With r2SCAN on HSE06 geometries, we obtain for Mn replacing Ga next to a vacant Ga site in gallium nitride GaN (charge +2, spin 5/2, about Cs symmetry, nucleus: Ga with 4 N at 1.93 to 1.94 Å, 4.53 Å from the atom with the most spin, mean of 2 alike) (remark: a state with opposed spins is lower; the ground state is unsure; the isotropic part lacks core polarization; in a test radical the isotropic part was over 25% off the all-electron value) an isotropic hyperfine parameter a(⁶⁹Ga) of -22.3 MHz and a ⁶⁹Ga anisotropic hyperfine parameter b (A∥ = a + 2b) of -0.19 MHz.
Calculations on Mn replacing Ga in gallium arsenide GaAs (charge -1, spin 5/2, about Td symmetry, nucleus: Ga with 4 As at 2.45 to 2.46 Å, 6.93 Å from the atom with the most spin, mean of 12 alike) with PBEsol on HSE06 geometries (remark: the isotropic part lacks core polarization) yield an isotropic hyperfine parameter a(⁶⁹Ga) of 0.83 MHz and a ⁶⁹Ga anisotropic hyperfine parameter b (A∥ = a + 2b) of 0.04 MHz.
Calculations on Mg replacing Ga next to O replacing P in gallium phosphide GaP (charge -1, spin 1/2, about Cs symmetry, nucleus: Ga with 4 P at 2.35 to 2.36 Å, 3.87 Å from the atom with the most spin, mean of 2 alike) with HSE06 (remark: the isotropic part lacks core polarization) yield an isotropic hyperfine parameter a(⁶⁹Ga) of 141 MHz and a ⁶⁹Ga anisotropic hyperfine parameter b (A∥ = a + 2b) of 6.29 MHz.
With DD-PBE0 on HSE06 geometries, we obtain for Ga replacing Si next to an O interstitial defect in 4H-SiC (4H polytype, charge 0, spin 1/2, on the quasi-cubic site of Si, about Cs symmetry, nucleus: Ga with 3 C at 1.94 to 1.96 Å and 1 O at 2.01 Å, part of the defect, 2.45 Å from the atom with the most spin) (remark: rough, as it's sensitive to the k-mesh; the isotropic part lacks core polarization) an isotropic hyperfine parameter a(⁶⁹Ga) of -26.7 MHz and a ⁶⁹Ga anisotropic hyperfine parameter b (A∥ = a + 2b) of 4.41 MHz.
Calculations on Be replacing Ga next to Cl replacing O in monoclinic Ga2O3 (charge +1, spin 1/2, on the Ga site with 4 O at a mean 1.84 Å and the O site with 3 Ga at a mean 1.91 Å, about C1 symmetry, nucleus: Ga with 4 O at 1.81 to 1.89 Å, 3.16 Å from the atom with the most spin) with r2SCAN on HSE06 geometries (remark: the isotropic part lacks core polarization; in a test radical the isotropic part was over 25% off the all-electron value) yield an isotropic hyperfine parameter a(⁶⁹Ga) of -39.4 MHz and a ⁶⁹Ga anisotropic hyperfine parameter b (A∥ = a + 2b) of 0.82 MHz.
With PBEsol on HSE06 geometries, we obtain for a Ga antisite on the Zn site next to Li replacing Zn in indium gallium zinc oxide InGaZnO4 [P2/m, No. 10] (Ga and Zn ordered in rows, charge +1, spin 1/2, about C1 symmetry, nucleus: Ga with 5 O at 1.87 to 2.15 Å, part of the defect, 4.14 Å from the atom with the most spin) (remark: the isotropic part lacks core polarization) an isotropic hyperfine parameter a(⁶⁹Ga) of -3.04 MHz and a ⁶⁹Ga anisotropic hyperfine parameter b (A∥ = a + 2b) of 0.20 MHz.
With HSE06, we obtain for Ga replacing Al next to O replacing N in aluminum nitride AlN (charge 0, spin 1/2, about Cs symmetry, nucleus: Ga with 3 N at 1.96 to 1.97 Å, part of the defect and with the most spin) (remark: this charge is never the stable one; the isotropic part lacks core polarization) an isotropic hyperfine parameter a(⁶⁹Ga) of 2799 MHz and a ⁶⁹Ga anisotropic hyperfine parameter b (A∥ = a + 2b) of 84.4 MHz.
With PBEsol on HSE06 geometries, we obtain for C replacing O next to Ga replacing Al in corundum (Al2O3) (charge -1, spin 1/2, about C1 symmetry, nucleus: Ga with 1 C at 1.86 Å and 5 O at 1.92 to 2.20 Å, part of the defect, 1.86 Å from the atom with the most spin) (remark: the isotropic part lacks core polarization) an isotropic hyperfine parameter a(⁶⁹Ga) of -105 MHz and a ⁶⁹Ga anisotropic hyperfine parameter b (A∥ = a + 2b) of 8.87 MHz.